First-principles data

Rh4Ir5 (I4/mmm) by r²SCAN -> calculated SOC-corrected band gap 0.00 eV
low-temperature monoclinic BaBiO3 (P21/c) by HSE -> calculated E_g (direct) 1.79 eV, calculated SOC-corrected band gap 0.60 eV, calculated SOC-corrected minimum direct gap 1.71 eV